Simulation summary

[SevenNet-0 (machine-learned potential)] Ni10PtFe [C2/m, No. 12], -0.8% uniaxial strain along [010] (remark: without LO-TO splitting): highest zone-center phonon = 296 cm⁻¹
[TASK] BiCsS2 [R-3m, No. 166]: hole mass (harmonic mean over directions) = 1.018 m_e